Formula; Space group; Method; vL (polycrystal) [km/s]; Transverse elastic wave velocity vt of the polycrystalline material [km/s]; Debye temperature θD calculated from elastic constants [K]
orthorhombic Hf12Re5Os4Au5; Cmmm; r2SCAN, from the elastic constants; 4.37; 2.34; 299
tetragonal ScNi3; P41212; r2SCAN, from the elastic constants; 5.98; 3.14; 447
tetragonal BiVO4; I41/acd; r2SCAN, from the elastic constants; 4.26; 2.17; 287
rock-salt SrSe; -; r2SCAN+rVV10, from the elastic constants; 4.40; 2.61; 272